According to DFT (PBE), a (010) film of titanium monosilicide (ca. 8 Å thick, outermost titanium exchanged for zirconium) has a work function of 3.3 eV.